DFT results

[DFT (r2SCAN)] La6CoRh2Pd (R3): avg. Bader vol. (La) = 28.8 Å³, avg. Bader vol. (Co) = 25.4 Å³, avg. Bader vol. (Rh) = 31.1 Å³, avg. Bader vol. (Pd) = 31.4 Å³
[DFT (r2SCAN)] calcium hafnium oxide (R-3): avg. Bader vol. (Ca) = 11.9 Å³, avg. Bader vol. (Hf) = 10.2 Å³, avg. Bader vol. (O) = 15.1 Å³
[r2SCAN+U] YAm3Ti4O12 (P1): avg. Bader vol. (Y) = 12.4 Å³, avg. Bader vol. (Am) = 17.7 Å³, avg. Bader vol. (Ti) = 7.2 Å³, avg. Bader vol. (O) = 11.9 Å³
[DFT (r2SCAN)] Li5TcN4 (Pmmn): avg. Bader vol. (Li) = 3.2 Å³, avg. Bader vol. (Tc) = 12.2 Å³, avg. Bader vol. (N) = 19.5 Å³
[DFT (r2SCAN)] Sc5TiAu4 (P4/mmm): avg. Bader vol. (Sc) = 11.7 Å³, avg. Bader vol. (Ti) = 26.2 Å³, avg. Bader vol. (Au) = 28.2 Å³
[DFT (r2SCAN)] La6Au3N (P21/c): avg. Bader vol. (La) = 27.3 Å³, avg. Bader vol. (Au) = 36.6 Å³, avg. Bader vol. (N) = 15.6 Å³
[DFT (r2SCAN)] Nb3CrB7 (Cmcm): avg. Bader vol. (Nb) = 12.0 Å³, avg. Bader vol. (Cr) = 8.2 Å³, avg. Bader vol. (B) = 8.2 Å³
[DFT (r2SCAN)] SrRh2Si2 (Fddd): avg. Bader vol. (Sr) = 18.4 Å³, avg. Bader vol. (Rh) = 22.7 Å³, avg. Bader vol. (Si) = 16.1 Å³
[r2SCAN+U] Cu2FeV3(PO4)6 (P1): avg. Bader vol. (Cu) = 11.6 Å³, avg. Bader vol. (Fe) = 7.3 Å³, avg. Bader vol. (V) = 6.8 Å³, avg. Bader vol. (P) = 2.8 Å³, avg. Bader vol. (O) = 14.9 Å³
[DFT (r2SCAN)] tantalum monophosphide (P-6m2): avg. Bader vol. (Ta) = 14.0 Å³, avg. Bader vol. (P) = 17.6 Å³
[DFT (r2SCAN)] TiNb2Ga (P4/mmm): avg. Bader vol. (Ti) = 11.4 Å³, avg. Bader vol. (Nb) = 18.1 Å³, avg. Bader vol. (Ga) = 19.4 Å³
[DFT (r2SCAN)] Mg6Rh (Cmcm): avg. Bader vol. (Mg) = 11.0 Å³, avg. Bader vol. (Rh) = 64.1 Å³
[DFT (r2SCAN)] YSc3Ni4 (R-3m): avg. Bader vol. (Y) = 15.2 Å³, avg. Bader vol. (Sc) = 11.1 Å³, avg. Bader vol. (Ni) = 21.0 Å³
[DFT (r2SCAN)] La2Ir2In3 (C2/m): avg. Bader vol. (La) = 22.5 Å³, avg. Bader vol. (Ir) = 26.3 Å³, avg. Bader vol. (In) = 22.2 Å³
[r2SCAN+rVV10] BaPdSb2 (Cmcm): avg. Bader vol. (Ba) = 27.5 Å³, avg. Bader vol. (Pd) = 22.1 Å³, avg. Bader vol. (Sb) = 31.1 Å³
[DFT (r2SCAN)] trimanganese silicide (Pmm2): avg. Bader vol. (Mn) = 12.1 Å³, avg. Bader vol. (Si) = 15.4 Å³
[r2SCAN+rVV10] ZnInGaBr4 (P21/m): avg. Bader vol. (Zn) = 13.0 Å³, avg. Bader vol. (In) = 30.5 Å³, avg. Bader vol. (Ga) = 24.6 Å³, avg. Bader vol. (Br) = 36.3 Å³
[DFT (r2SCAN)] Ba2Ca6Mg (C2/m): avg. Bader vol. (Ba) = 41.3 Å³, avg. Bader vol. (Ca) = 44.2 Å³, avg. Bader vol. (Mg) = 57.8 Å³
[DFT (r2SCAN)] Rh2Ga13 (P-1): avg. Bader vol. (Rh) = 19.1 Å³, avg. Bader vol. (Ga) = 17.1 Å³
[DFT (r2SCAN)] Y2Pd3PtGa4 (P-4m2): avg. Bader vol. (Y) = 15.9 Å³, avg. Bader vol. (Pd) = 21.7 Å³, avg. Bader vol. (Pt) = 23.3 Å³, avg. Bader vol. (Ga) = 15.5 Å³
[r2SCAN+U] PdCrF6 (P-1): avg. Bader vol. (Pd) = 12.2 Å³, avg. Bader vol. (Cr) = 7.3 Å³, avg. Bader vol. (F) = 12.7 Å³
[DFT (r2SCAN)] V6AlSn (Pm-3): avg. Bader vol. (V) = 13.6 Å³, avg. Bader vol. (Al) = 16.0 Å³, avg. Bader vol. (Sn) = 22.8 Å³
[r2SCAN+rVV10] K2MgNp2Se6 (C2/m): avg. Bader vol. (K) = 22.3 Å³, avg. Bader vol. (Mg) = 6.5 Å³, avg. Bader vol. (Np) = 20.2 Å³, avg. Bader vol. (Se) = 39.1 Å³
[r2SCAN+rVV10] C3H6ClN3O4 (Cmc21): avg. Bader vol. (C) = 7.3 Å³, avg. Bader vol. (H) = 4.5 Å³, avg. Bader vol. (O) = 15.0 Å³, avg. Bader vol. (N) = 7.5 Å³, avg. Bader vol. (Cl) = 32.6 Å³